Computed values

Ti₄Nb₃MoN₄ [I4mm, #107]; PBEsol (remark: doubtful: the cell and its end members may not have kept one structure); ΔE_mix vs. P4/nmm TiMoN and P4/nmm TiNbN 63.99 meV per atom
SrPbMo₂O₈ [I-4, #82]; DD-RSH-CAM; theoretical E_gap 5.18 eV
HfRhNiCu [Pmmm, #47], biaxially strained by +1.6% in the (001) plane; WC; density of states N(E) averaged over approximately E_F ± 0.2 eV 0.270 states/eV per atom; ⟨v_F⟩ 3.114 10⁵ m/s; mean in-plane stress σ_∥ (positive = tensile) 4.549 GPa
RuNi₂Al₃ [P4/mmm, #123]; PET-OMAD-S (machine-learned potential); G_VRH 87.79 GPa; modulus of elasticity (Hill average) 224.8 GPa; single-crystal elastic constant C11 239.3 GPa; single-crystal elastic constant C12 150.2 GPa; single-crystal elastic constant C13 114.1 GPa; single-crystal elastic constant C33 299.2 GPa